compound; symmetry; system; theory; result; observed
vanadium nitride (V2N); P-31m; with the lattice vectors of Nb2N; DFT (PBEsol); "mean nearest-neighbour distance 2.121 Å; average distance from the V site to its 3 nearest neighbors 2.130 Å"; -
hafnium tin oxide (HfSnO4); P-4m2; -; B3LYP; theoretical direct gap E_g,dir 3.657 eV; -
rubidium-intercalated graphite (RbC8); -; uniaxial [010] strain of -1.2%; r2SCAN meta-GGA; "lattice parameter a 4.966 Å; unit-cell parameter b 8.481 Å; unit-cell edge length c 22.59 Å; D_calc 2.536 g/cc; mean nearest-neighbour distance 1.609 Å; shortest Rb nearest-neighbour distance 3.157 Å"; RbC8 (KC8 type, Fddd): a = 4.94, c = 22.73 Å (on the paper's own axes)
strontium zirconium tin oxide (Sr2ZrSnO6); Fm-3m; -; HSE06@PBE; theoretical direct gap E_g,dir 5.896 eV; -